formula  symmetry  case  functional  remark  result
bare (010) β-Ga₂O₃  -  C atom (bonded to 3 H and Si; one of 3 alike) of intact adsorbed SiMe3Cl, at a coverage of 0.73/nm²  r²SCAN on r²SCAN+rVV10 geometries  the surface is metastable, as it has a lower form; at best metastable, as a reacted form is lower  Bader atomic charge q(C) in the electronic ground state -0.76 e; Bader charge of C with the core hole (hole charge included) -1.40 e; change in adsorbate Bader electron population from the ground state to the core-hole state (overestimates electron transfer) 0.10; initial-state C 1s CLS range over like atoms (max − min) 0.52 eV
InGaZnO₄ in a low-density amorphous state at 5.53 g/cm³  -  O atom (neighbours Ga at 2.12 Å (which has 5 O), In at 2.12 Å (6 O), In at 2.17 Å (5 O), In at 2.18 Å (4 O); 3.75 Å from the defect) at an O vacancy with one H 2.6 Å away (charge 0; as H on metal; the missing O was bonded to 4 In; the metals nearest to the vacant site are In at 2.1 Å, In at 2.2 Å, In at 2.6 Å, In at 2.7 Å and Ga at 3.6 Å)  LAK on r²SCAN geometries  a learned potential made the glass; this form is never the stable one in HSE06  s-like net spin within the atom's PAW radius 0.004 electrons; l = 1 projected spin population in the atom's PAW augmentation sphere 0.056 electrons
gaseous MoO2Cl(NEtMe)  -  name: chloro(ethylmethylamido)dioxomolybdenum  binary-encounter-Bethe (BEB) theory on G0W0 levels//ωB97X-D3(BJ)  not checked against measurements  total EI cross section (70 eV) 21.3 Å²; total EI cross section (100 eV) 21.2 Å²; total EI cross section (200 eV) 17.2 Å²; total EI cross section (500 eV) 10.3 Å²; total EI cross section (1000 eV) 6.31 Å²
HfN  Fm-3m  Cr migration by the interstitial mechanism  optB86b-vdW on r²SCAN geometries  not checked against measurements  migration barrier in all three dimensions 0.92 eV; formation energy of the highest transition state for Cr migration, referenced to bulk Cr 8.96 eV
cubic IrAl  No. 221  vacancy-mediated migration of Si, substitutional on the Ir site, paired with V_Ir  DFT (r2SCAN)  this method missed its lab check; the ideal crystal is unstable in this method; an upper bound  activation energy of diffusion at a fixed vacancy concentration 3.80 eV
ALD surface step H₂O* + I* → HI* + OH* on Mo(110) with 6.2 nm⁻² of preadsorbed I  -  supercell area of 1.12 nm²  rev-vdW-DF2  not checked against measurements  energy of reaction with all species adsorbed separately 1.01 eV
GaP (F-43m) with Mg on 1.56% of the Ga sites (3.9×10²⁰ cm⁻³)  -  periodic array of neutral dopants, at the undoped r2SCAN lattice, no spin-orbit coupling  DFT (r2SCAN)  not checked against measurements  rigid-band E_V − E_F of the undoped host at the same hole density 0.137 eV; rigid-band DOS at E_F of the host at the same p-type carrier concentration 4.3e+21 per eV per cm³
gas-phase ion-pair formation e⁻ + CrCp(NH2) → Cr(NH2)⁺ + Cp⁻ + e⁻  -  -  r²SCAN-D4//ωB97X-D3(BJ)  not checked against measurements  E_th (thermochemical, 0 K) 8.64 eV